First-principles data

DFT-PBEsol run on AgBC₄P₂N₂ (Cmm2, No. 35) (remark: doubtful: the cell and its end members may not have kept one structure) finished: mixing energy relative to AgBC₄N₄ and AgBC₄P₄ in the P4̄3m structure = -33.87 meV atom⁻¹